Calculated properties

compound	case	method	remark	result
W(NtBu)2(NMe2)2 adsorbed on Si(100)-(2×1), with one H on each dimer atom	intact molecule, surface coverage 0.42 nm^-2	r²SCAN+rVV10	-	closest nonbonded contact between adsorbate C and surface H 2.83 Å; largest change in d(C–H) from the free to the adsorbed molecule 0.011 Å
BF3 on the chlorinated monoclinic HfO2 (-111) surface (Cl: 2.3 terminal, 6.9 bridging per nm²)	intact molecule, surface coverage 0.76 nm^-2	r²SCAN+rVV10	-	adsorption-induced deformation energy of the surface 0.01 eV; adsorbate deformation energy 0.02 eV; ΔE_int of the deformed adsorbate and slab -0.36 eV; nonlocal dispersion contribution to the adsorption energy -0.15 eV; ΔE_ZPE on adsorption 0.02 eV; maximum harmonic frequency of the adsorbate 1457 cm-1
(Mg, O)-codoped zb-AlN (Mg on 2.08% of cation sites, O on 2.08% of anion sites)	σ = 0, single SQS configuration, Al47MgN47O	r²SCAN	not checked against measurements	lattice parameter a 4.375 Å
amorphous InGaZnO4 (cooled at 270 K/ps)	In atom (bonded to 6 O; 3.94 Å from the defect) at an O vacancy (charge +2; the missing O was bonded to 1 In, 1 Ga and 2 Zn; nearest metals In at 2.2 Å, Ga at 2.4 Å, Zn at 2.4 Å, Zn at 2.5 Å and In at 3.6 Å)	r²SCAN	not checked against measurements; a learned potential made the glass; without the cell's charged background, about 0.2 eV higher per unit of positive charge; with the core hole its sign may differ	In 1s BE shift (initial state only) vs. mean In BE of the defect-free film 0.53 eV; initial-state indium 1s core-electron binding energy minus that of the same atom without the defect 0.03 eV
short-circuited capacitor of tetragonal P4mm BaTiO3(001) with Ni-terminated NiAl(001) electrodes	BaO-terminated film of 17 cation planes, NiAl electrodes (CsCl structure) coherently strained to the film, sharp interfaces, monodomain	PBEsol on r²SCAN+rVV10 geometries	the same calculation in HSE06 missed its lab check	n-type SBH (polarization away from the interface) 0.54 eV; n-type SBH (polarization into the interface) 0.34 eV; hole injection barrier at the electrode from which the polarization points away 1.28 eV; hole injection barrier at the electrode to which the polarization points 1.48 eV
hydroxylated rutile SnO2(110), with 4.7 terminal OH and 4.7 bridging OH per nm², after replacing 9.3 OH per nm² by F	1.29 nm^2 surface supercell	r²SCAN+rVV10	from a provisional projection; sensitive to the slab's thickness	initial mean ICOHP of intact Sn–O backbonds, surface Sn later bonded to 1 added F -4.54 eV; mean ICOHP per intact Sn–O back bond in the modified surface, surface Sn carrying 1 added F -4.38 eV
amorphous indium-gallium oxide (3:1 In:Ga)	O atom (bonded to 2 In and 1 Ga at 1.84 to 2.20 Å), undefected host, quenched structure no. 3	r²SCAN with semicore states	such values missed their lab check; a learned potential made the glass	oxygen-17 quadrupolar coupling C_Q 5.86 MHz
amorphous SiO2 of low density	one NH3 molecule, at one cell's bottleneck, in a ring of 9 Si and 9 O atoms, centred 2.58 Å from the nearest atom of the undisturbed glass, closest contact H to O 2.24 Å	transition-state theory on r²SCAN+rVV10	not checked against measurements; the glass is a bond-switching model; uncertain by an order of magnitude or more; a real film may be far more permeable	base-10 logarithm of the gas permeability of that cell in mol/(m·s·Pa) at 200 °C in the dilute limit -13.6; base-10 logarithm of the gas permeability of that cell in mol/(m·s·Pa) at 400 °C in the dilute limit -13.8; base-10 logarithm of the gas permeability of that cell in mol/(m·s·Pa) at 900 °C in the dilute limit -13.8